{"compound": "Ca2MgPt2", "space_group": "Immm", "method": "PBEsol + Boltzmann transport", "remark": "the same calculation in r2SCAN missed its lab check", "a-axis phonon-limited resistivity at 373 K [μΩ cm]": 9.94, "electron-phonon resistivity at 373 K along [010] [μΩ cm]": 10.4, "phonon-limited electrical resistivity along c at 373 K [μΩ cm]": 15.2, "direction-averaged phonon-limited resistivity at 373 K [μΩ cm]": 11.4}
{"compound": "CaNi2Ge2", "space_group": "I4/mmm", "method": "PBEsol + Boltzmann transport", "remark": "the same calculation in r2SCAN missed its lab check", "a-axis phonon-limited resistivity at 373 K [μΩ cm]": 23.8, "phonon-limited electrical resistivity along c at 373 K [μΩ cm]": 19.6, "direction-averaged phonon-limited resistivity at 373 K [μΩ cm]": 22.2}
{"compound": "tetragonal Si₂W", "method": "RPBE + Boltzmann transport", "remark": "the same calculation in r2SCAN missed its lab check", "a-axis phonon-limited resistivity at 373 K [μΩ cm]": 19.2, "phonon-limited electrical resistivity along c at 373 K [μΩ cm]": 12.6, "direction-averaged phonon-limited resistivity at 373 K [μΩ cm]": 16.3}
{"compound": "Ti₂InC (titanium indium carbide)", "space_group": "P6₃/mmc", "method": "RPBE + Boltzmann transport", "remark": "the same calculation in r2SCAN missed its lab check", "a-axis phonon-limited resistivity at 373 K [μΩ cm]": 12.4, "phonon-limited electrical resistivity along c at 373 K [μΩ cm]": 61.2, "direction-averaged phonon-limited resistivity at 373 K [μΩ cm]": 16.9}
{"compound": "YPd2Si2", "space_group": "I4/mmm", "method": "r²SCAN with spin–orbit coupling + Boltzmann transport", "remark": "the same calculation in r2SCAN missed its lab check", "a-axis phonon-limited resistivity at 373 K [μΩ cm]": 27.3, "phonon-limited electrical resistivity along c at 373 K [μΩ cm]": 11.4, "direction-averaged phonon-limited resistivity at 373 K [μΩ cm]": 18.7}
{"compound": "Mg-Rh compound Mg₂Rh", "space_group": "I4/mmm", "method": "r²SCAN with spin–orbit coupling + Boltzmann transport", "remark": "the same calculation in r2SCAN missed its lab check", "a-axis phonon-limited resistivity at 373 K [μΩ cm]": 8.94, "phonon-limited electrical resistivity along c at 373 K [μΩ cm]": 6.35, "direction-averaged phonon-limited resistivity at 373 K [μΩ cm]": 7.87}
{"compound": "YNi₄B (yttrium nickel boride)", "space_group": "P6/mmm", "method": "PBEsol + Boltzmann transport", "remark": "the same calculation in r2SCAN missed its lab check", "a-axis phonon-limited resistivity at 373 K [μΩ cm]": 37.2, "phonon-limited electrical resistivity along c at 373 K [μΩ cm]": 12.6, "direction-averaged phonon-limited resistivity at 373 K [μΩ cm]": 22.5}
{"compound": "FeB-type BTi", "method": "PBEsol + Boltzmann transport", "remark": "the same calculation in r2SCAN missed its lab check", "a-axis phonon-limited resistivity at 373 K [μΩ cm]": 32.2, "electron-phonon resistivity at 373 K along [010] [μΩ cm]": 12.7, "phonon-limited electrical resistivity along c at 373 K [μΩ cm]": 28.4, "direction-averaged phonon-limited resistivity at 373 K [μΩ cm]": 20.7}